Calculated properties

monoclinic Y6Ge2PSe3 [C2/m] by DFT (r2SCAN) => mean Bader charge (Y) 1.78 e, mean Bader charge (Ge) -2.10 e, mean Bader charge (P) -1.99 e, mean Bader charge (Se) -1.49 e
rhombohedral K2AgIrCl6 [R-3] by r2SCAN+rVV10 => electrons per atom (filled shells, K 3p) 6.0, band centre from the valence band top (filled shells, K 3p) -12.72 eV, electrons per atom (filled shells, Ag 4d) 9.9, band centre from the valence band top (filled shells, Ag 4d) -2.70 eV, electrons per atom (filled shells, Ir 5d) 7.4, band centre from the valence band top (filled shells, Ir 5d) -2.09 eV
cubic Ba6Sr2Pt [Fm-3m] by DFT (r2SCAN) => calculated band gap 0.0 eV
Cu3Au4Ga2 [C2/m] by DFT (r2SCAN) => states at Fermi level with spin-orbit coupling 0.29 per eV per atom